When vacancy-assisted Bi migration in AlTa2C [P6_3/mmc] (replacing aluminum, with an aluminum-site vacancy as its partner) is calculated with r2SCAN meta-GGA (remark: not checked against measurements; may not be converged with the cell's size), the vacancy–solute binding energy, positive for attraction is 0.62 eV.
We ran ωB97X-D3(BJ) on the product complex of the gas-phase silylation Cu(dmap)2 + SiHCl3 → Cu(SiCl3)(dmap) + Hdmap (doublet; Hdmap: 1-dimethylamino-2-propanol, dmap: 1-dimethylamino-2-propoxide) and found that its H–O separation for the bond created by the reaction is 0.98 angstrom and its Mayer bond order of the new H–O bond made by the reaction is 0.90.
We ran RPBE on W on Cu(111)-supported pseudomorphic bilayer Zn (one adatom) (remark: the same calculation in r2SCAN+rVV10 missed its lab check on metal adatoms; the adatom is metastable, as it's lower once it enters or rearranges the surface; functionals disagree on its spin; the added element's arrangement is assumed) and found that its energy change on adsorbing an isolated atom on the surface (negative if bound) is -2.740 eV.
When a V_O–H complex near the o-Hf0.5Zr0.5O2(100)/a-SiO2 interface (in o-Hf0.5Zr0.5O2, 3.0 Å away from interface 1) is calculated with HSE06 hybrid DFT (remark: one site in one model; the passivant doesn't stay bonded at the defect; a nearby site is lower; a lower state of another sort isn't counted; its depth differs with its charge; this method missed its lab check), the Fermi energy, from the orthorhombic Hf0.5Zr0.5O2 VBM, at which charge states +3 and +1 are equally stable is 2.94 eV.